DFT results

We ran DFT-r2SCAN on InGeSi (C2/m) and found that its ρ is 5.02 g/cc, its atomization energy per atom is 3.63 eV per atom and its Fermi-level density of states is 0.18 per eV per atom.